Computed values

We ran r2SCAN+rVV10 on the reaction HCl(g) → Cl* + H* (dissociative adsorption) at two atoms of one trimer (bare As and bare As) on clean InAs(111)B-2×2 (1.92 nm² cell) and found that its transition-state interatomic distance of the Cl–As bond made in the reaction is 2.93 Å, its transition-state interatomic distance of the H–As bond made in the reaction is 1.53 Å, its TS bond length of the Cl–H bond that is cleaved is 2.15 Å and its νi(TS), lower bound is 420 1/cm.